First-principles data

We ran r2SCAN on the (100) surface of SrTi(PO4)2 (space group C2/m) (ending in O over O) and found that its surface energy is 0.99 J/m2. When the (001) surface plane of beta-SrGe(PO4)2 (outermost layer half a plane of Sr, subsurface O) is calculated with r2SCAN, the surface energy is 0.93 J/m2. When the (11-20) surface plane of iron(III) iodate (Fe(IO3)3) (space group P63) (outermost layer half a plane of Fe, subsurface O) is calculated with r2SCAN, the surface energy is 0.64 J/m2. When the (10-12) surface plane of SrBiTaO6 (space group P-31c) (outermost layer 2 O, subsurface O) is calculated with r2SCAN, the surface energy is 0.76 J/m2. We ran r2SCAN on the (110) surface plane of Ca2ZrTiGe2O10 (space group P-1) (outermost layer O, subsurface O, O, O and Ca2ZrTiGe2O2) and found that its surface energy is 0.84 J/m2. When the (001) surface of La2GeS (space group I41/amd) (ending in La2GeS over La2GeS) is calculated with r2SCAN+rVV10, the surface energy is 0.79 J/m2. When the (10-10) surface of Zr5Al4 (space group P63/mcm) (ending in Al over Zr) is calculated with r2SCAN, the surface energy is 1.72 J/m2. When the (110) surface plane of CsCl-type YbPd (outermost layer YbPd, subsurface YbPd) is calculated with r2SCAN, the surface energy is 0.96 J/m2.